Computed values

With r²SCAN, we obtain for an unsupported Ø 0.47 nm nanowire with [0001] axial orientation, made of TaSi2 (No. 180) (periodic Ta3Si5 cell of 8 atoms, competing spin-polarized solution, site moments reaching 0.04 μ_B and adding up to 0.11 μ_B per cell) a total energy relative to the non-spin-polarised solution (per cell of 8 atoms) of -0.003 eV.